Calculated properties

According to DFT (r2SCAN), Sb_Si substitutional defect at the coincidence-site interface of B20-type CoSi(001) and N-terminated TiN(111) (solute at the most open of the Si sites, 1.15 nm² of interface per solute, matching 6:15 surface unit cells, rotated 0°, TiN at 1.5% and -2.4% strain) (remark: not checked against measurements; an idealized interface, with no sites tried inside the TiN; r2SCAN probably overstates its magnetism; may not be fully relaxed; the host has moments that may be an artifact; the interface was relaxed in a higher electronic state) has a segregation energy from a substitutional site in bulk CoSi (negative if bound) of -1.40 eV.